HSE06 hybrid DFT predicts that wurtzite Al0.75Sc0.25N with O on 6.25% of the anion sites and compensating vacancies on 2.08% of the cation sites (stress-free, one quasi-random Al35Sc12N45O3 cell, single domain) (remark: not checked against measurements) has a C11 of 319 GPa, a C12 of 144 GPa, a C13 of 121 GPa, a C33 of 250 GPa and a C44 of 102 GPa.
DFT (PBEsol) gives randomly placed Ni vacancies in NiSi [Pnma] (3.1 per 100 lattice sites, or 6% of the Ni sites) a typical dNN(Ni–Ni) of 2.62 Å, a typical dNN(Ni→Si) of 2.26 Å and a typical dNN(Si–Si) of 2.63 Å.
r²SCAN+rVV10//rev-vdW-DF2 predicts that the reaction Ti(CH2)Cl3* → TiCl3* + CH2* on Al-terminated Al3Ti(110) (remark: the same calculation in rev-vdW-DF2 missed its lab check) has an activation energy from the adsorbed reactant of 0.76 eV.
r²SCAN+rVV10 gives wurtzite-type AlN doped with beryllium on 4.17% of the cation sites and oxygen on 4.17% of the anion sites (zero stress, single Al46Be2N46O2 SQS, homogeneous polarization switching via the nonpolar h-BN-like phase) a saddle-point volume per cation site of 19.37 Å^3, a lattice parameter ratio c/a of the transition-state structure of 1.292 and a calculated bandgap energy (at the transition state) of 3.93 eV.
PBEsol on r²SCAN+rVV10 geometries gives bulk anatase (I41/amd) TiO2 (remark: not checked against measurements; these methods wrongly put other TiO2 phases below rutile) an energy with the rutile-structured bulk (P42/mnm) taken as zero of -63.4 meV per cation.
HSE06 ΔSCF on r²SCAN+rVV10 geometries gives a surface Si atom (bonded to 3 N, and to O of the adsorbate; 1.5 Å below the adsorbate-free surface's top heavy atom) beside reacted O3 (split into O2 (on Si) and H2NO (with NH2 from the slab, with no bond to the surface)) on (0001) face of beta-Si3N4 bearing 6.0 NH2 and 6.0 NH species per square nanometre (surface concentration Γ = 0.67 nm⁻²) (remark: its lab check passed, but had no case like this; other products may be lower) a binding energy Eb of the silicon 2p3/2 level with respect to the vacuum level of the surface without adsorbates (calibrated to one measured line) of 105.09 eV and a Si 2p3/2 binding energy shift relative to the substrate peak of 0.41 eV.
LC-ωPBE-D3(BJ)/SMD//B3LYP-D4 predicts that the aqueous cleavage of the Si-Sn bond of SiF3-SnH3 (a cluster model of SiGeSn) by F⁻ (3 further explicit waters, etchant at 1 mol/L, associative path) (remark: this method missed its lab check) has a ΔG for forming the first intermediate, an adduct, from the separate reactants at 25 °C of -14.9 kJ/mol, a Gibbs energy at 25 °C of the second transition state, where the silicon–oxygen bond forms, referenced to infinitely separated reactants of 3.6 kJ/mol, a Gibbs free energy of the second intermediate (adduct) relative to the separated reactants at 25 °C of -9.2 kJ/mol, a ΔG(separated reactants → Si-Sn cleavage TS3) at 25 °C of 16.8 kJ/mol, a G(Int3) − G(separated reactants) at 25 °C (Int3: bond cleaved, new group on the centre) of 2.9 kJ/mol and a G(TS4) − G(separated reactants) at 25 °C (TS4 involving 2 H transfers) of 1.6 kJ/mol.
PBEsol on HSE06 geometries gives Te on Si's site next to a vacancy of Si in diamond cubic Si [Fd-3m] (charge -1, spin 1/2, about Cs symmetry, nucleus: Si with 4 Si at 2.36 to 2.41 Å, 2.41 Å from the atom with the most spin, mean of 2 alike) a Voronoi spin population of the atom of 0.048 electrons.
r2SCAN meta-GGA predicts that an O atom (bonded to 3 In; to 4 In without the defect; 3.04 Å from the defect) at an O vacancy holding one H (charge -1; as H on metal; the missing O was bonded to 3 In and 1 Zn; nearest metals Ga at 1.6 Å, In at 1.7 Å, In at 2.4 Å, Zn at 3.0 Å and In at 3.6 Å) in amorphous InGaZnO_x (In/Ga/Zn molar ratio 2/1/1) (remark: such values missed their lab check; a learned potential made the glass; metals trap two of the electrons, and in HSE06 such forms are almost never as stable as charge +1) has a NQCC C_Q for ¹⁷O of -5.36 MHz and a quadrupolar asymmetry parameter ηQ of 0.74.
scalar-relativistic MP2 gives an isolated system of one neutral gallium atom and one neutral bismuth atom (lowest state identified, atoms colliding head-on, vs. initial relative kinetic energy) (remark: not checked against measurements) an internuclear separation at closest approach for E = 300 eV of 0.931 Å.
r²SCAN-D4//ωB97X-D3(BJ) gives the gas-phase ion-pair formation e⁻ + Mo(CO)3(PMe3) → Mo(CO)3⁻ + PMe3⁺ + e⁻ (remark: not checked against measurements) a thermochemical threshold at 0 K of 7.96 eV.
rev-vdW-DF2 predicts that CH2NH* → CH2N* + H* on Si-terminated HfSi(210) (b < c < a) has a nitrogen-hydrogen distance in the activated complex (bond being broken) of 1.46 Å, a modulus of the imaginary harmonic frequency of the transition structure on a rigid slab of 1269 1/cm, a net Bader charge of the adsorbate at the transition state of -1.49 e and a zero-point energy contribution to the forward activation barrier of -0.20 eV.
r²SCAN+rVV10 predicts that the reaction HfCp(NMe2)3 → Hf(C5H5)(NMe2)2* + NMe2* (HfCp(NMe2)3 = (cyclopentadienyl)tris(dimethylamido)hafnium) at a full inhibitor layer of trimethoxy(propyl)silane (bound by Si(nPr)(OMe)3 → SiC6H15O3* + ½ H2; 1.9 per nm²) on clean Ru(0001) (surface cell area 1.57 nm²) (remark: the inhibitors move aside, over an unknown barrier) has a q_Bader of the reacting Ru atom at the transition state of 0.14 e, a q_Bader of the reacting Hf atom at the transition state of 2.26 e and a q_Bader of the reacting N atom at the transition state of -1.09 e.
r2SCAN meta-GGA predicts that an In atom (neighbours O at 2.00, 2.03, 2.08 and 2.19 Å; nearest metal Zn at 2.82 Å; 2.39 Å from the defect) at an O vacancy (charge +2; the missing O was bonded to 4 In; nearest metals In at 2.4 Å, In at 2.4 Å, In at 2.5 Å, In at 2.7 Å and Zn at 3.0 Å) in amorphous In-Zn mixed oxide with a molar In-to-Zn ratio of 1:2 (remark: not checked against measurements; a learned potential made the glass; the structure isn't a minimum in HSE06; without the cell's charged background, about 0.2 eV higher per unit of positive charge; with the core hole its sign may differ) has an In 1s XPS binding energy shift (initial-state approximation) referenced to the mean of all In sites in the defect-free film of 0.55 eV and an In 1s binding energy shift without final-state effects, relative to the same atom in the absence of the defect of 0.32 eV.
r²SCAN+rVV10 predicts that Pca2₁ ZrO2 with Sc on 3.12% and Nb on 3.12% of the cation sites (at zero stress, one Zr30ScNbO64 SQS realization, spatially uniform switching, roles of polar and spacer layers exchanged) (remark: this method missed its lab check; another path to the same state is lower; real films switch at far lower fields) has an intrinsic coercive field for forward switching, from the steepest slope of the energy path of 15.2 MV/cm and an intrinsic Ec from the steepest slope of the path (backward) of 15.6 MV/cm.
harmonic transition-state theory on r²SCAN+rVV10//rev-vdW-DF2 predicts that the reaction Cu(iPr-amd)* → Cu(CH3CH(CH2)NC(CH3)NCH(CH3)CH3)* + H* on Al-terminated θ-CuAl2(001) precovered with 3.8 CH3 per nm² (1.83 nm² cell, iPr-amd: N,N'-diisopropylacetamidinate) (remark: the same calculation in rev-vdW-DF2 missed its lab check on clean surfaces' barriers; the surface itself rearranges; the layer rearranges into a lower form than its reference; the search may have missed a lower arrangement of the layer; may be too fast, as any rise to the separated fragments isn't counted) has a log10 k_fwd (s⁻¹) at 200 °C of -5.9, a log10 k_fwd (s⁻¹) at 300 °C of -2.7 and a log10 k_fwd (s⁻¹) at 400 °C of -0.5.
rev-vdW-DF2 gives loss of one F atom from adsorbed SiH2F2 to the surface, forming SiH2F* and F*, on Si-terminated TaSi2(10-12) a fluorine-silicon distance in the activated complex (bond being broken) of 2.18 Å, a modulus of the imaginary harmonic frequency of the transition structure on a rigid slab of 178 1/cm, a net Bader charge of the adsorbate at the transition state of -1.17 e and a zero-point energy contribution to the forward activation barrier of -0.04 eV.
optB88-vdW//rev-vdW-DF2 gives the reaction CH2CH(CH2)OH* → CH2C(CH2)OH* + H* on Ir(111) (remark: not checked against measurements) a ΔE of reaction with adsorbates at infinite separation of -0.17 eV.
r²SCAN with spin–orbit coupling + Boltzmann transport with a constant mean free path gives Zr2NiP [P21/m, #11] (r²SCAN geometry, b < a < c setting) (remark: the same calculation in r2SCAN missed its lab check; so anisotropic that a polycrystal's value can lie far from the mean) a 295 K ordinary Hall coeff. (low field, avg. over directions, − for electrons, + for holes) of 0.200 ×10⁻¹⁰ m³/C.
ωB97M-V without VV10//ωB97X-D3(BJ) predicts that gaseous LuI (name: lutetium monoiodide) has a magnitude of the dipole moment of 2.73 D.
rev-vdW-DF2 on r²SCAN+rVV10 geometries predicts that the reaction Ge-O + H2O → Ge-OH + H-O of one molecule with one Ge-O bond in a-GeO2 (one typical bond, r = 1.75 Å, θ(Ge–O–Ge) = 132°, nearest neighbors of attacked Ge: 4 O, of leaving O: 2 Ge) (remark: the same calculation in r2SCAN+rVV10 missed its lab check on reaction energies; a learned potential made the glass; the attacked bond doesn't fully break) has an E(product) − E(empty glass) − E(free molecule) of 0.23 eV.
HSE06 hybrid DFT gives ZrO2:Ce (Pca2₁, Ce on 9.38% of cation sites) (cell and ions relaxed to zero stress, single Zr29Ce3O64 SQS cell) (remark: not checked against measurements) a unit-cell parameter a of 5.296 Å, a lattice constant b of 5.094 Å and a cell length c of 5.123 Å.
rev-vdW-DF2 gives surface decomposition of CH3CH2CH3* to CH3CH2CH2* + H* on the Si termination of tetragonal-phase MoSi2(112) a carbon-hydrogen distance in the activated complex (bond being broken) of 1.46 Å, a modulus of the imaginary harmonic frequency of the transition structure on a rigid slab of 1361 1/cm, a net Bader charge of the adsorbate at the transition state of -0.39 e and a zero-point energy contribution to the forward activation barrier of -0.15 eV.
LAK on r²SCAN geometries gives a Ga atom (neighbours O at 1.84, 1.86, 1.93, 1.99 and 2.02 Å; nearest metal Ga at 2.80 Å; 3.08 Å from the defect) at interstitial H (charge 0; as unbonded H; nearest metals Ga at 2.4 Å, Ga at 2.7 Å, Ga at 2.8 Å, Ga at 2.9 Å and Ga at 3.0 Å) in amorphous Ga2O3 (remark: a learned potential made the glass; this form is never the stable one in HSE06) a s-channel spin population in the atom's projector augmented-wave sphere of -0.001 electrons, a np↑ − np↓ within the atomic PAW sphere of -0.001 electrons and a d component of the site-projected spin magnetisation (PAW sphere) of 0.000 electrons.